Crystal; Symmetry; Functional; Remark; Formation energy [eV atom⁻¹]
monoclinic magnesium vanadium fluoride MgV2F6; C2/m; r2SCAN; "not the ground state; doubtful: it includes the strain energy of another functional's geometry"; -3.2
tetragonal silver barium strontium antimonide Ag2BaSrSb2; P-4m2; LDA; -; -0.5
hexagonal scandium zinc indium silicide Sc3ZnIn3Si2; P-62m; BEEF-vdW; -; -0.3
rhombohedral gold copper bromide AuCuBr6; R-3; LAK; doubtful: it includes the strain energy of another functional's geometry; -0.3
LiZrIn6; P4/mmm; PBEsol; -; -0.2
trigonal potassium lithium iridium bromide K2LiIrBr6; P-3m1; rSCAN; doubtful: it includes the strain energy of another functional's geometry; -1.4
cubic francium lutetium silver iodide Fr2LuAgI6; Fm-3m; OFR2; -; -1.5
tetragonal tantalum gallium silicide Ta4GaSi; I422; WC; -; -0.4
LiAl3; Cmmm; MACE-MPA-0 (machine-learned potential); -; -0.1
tetragonal intermetallic Ti4AgAl5; P4/mmm; AM05; -; -0.4
tetragonal SbAlO2S; P4mm; RPA@r2SCAN; -; -1.8
orthorhombic Ag3PS4; Pmn21; HSE06; -; -0.3
rhombohedral LaHBrI; R3m; PET-MAD-S 1.6+D3(BJ) (machine-learned potential); -; -1.8
hexagonal LuHBr2; P63/mmc; HSE06+D3(BJ); -; -1.8
hexagonal molybdenum niobium nitride MoNb4N5; P-6m2; PBEsol; -; -1.2
hexagonal Sc6Se5S; P-62m; r2SCAN+rVV10; doubtful: it includes the strain energy of another functional's geometry; -1.9
PbZn3Se2Te2; Cm; OFR2; -; -0.5
monoclinic niobium molybdenum tungsten boride Nb3Mo2WB6; C2; MACE-MPA-0 (machine-learned potential); -; -0.6
tetragonal intermetallic V4CuZn; P4/mmm; r2SCAN; -; 0.0
cubic BAs; -; RPA@r2SCAN; -; -0.2
orthorhombic intermetallic WAg3; Pmmm; HSE06; -; 0.7
monoclinic intermetallic Fe5Ir; C2/m; r2SCAN+rVV10; doubtful: it includes the strain energy of another functional's geometry; -0.1
tetragonal intermetallic VIr2Rh; P4/mmm; BEEF-vdW; -; -0.4
Ga2AlInP4; Amm2; r2SCAN; -; -0.5
tetragonal cesium gold chloride Cs2AuCl; P4/mmm; BEEF-vdW; -; -1.3
cubic Rb2BiIO6; Fm-3m; r2SCAN; doubtful: two programs disagree under PBEsol; -1.2
tetragonal cobalt hafnium germanide Co2HfGe2; I4/mmm; PBEsol; -; -0.5
Y2Al; I4/mcm; PBEsol; -; -0.2
Pt6InAl; P4/mmm; PBEsol; -; -0.5
Y2ScAg3; P4/mmm; BEEF-vdW; -; -0.3
hexagonal scandium vanadium boride ScV2B6; P6/mmm; PBEsol; -; -0.8
tetragonal intermetallic EuLa2Ga3; P4/mmm; PET-OMat-S (machine-learned potential); -; -0.5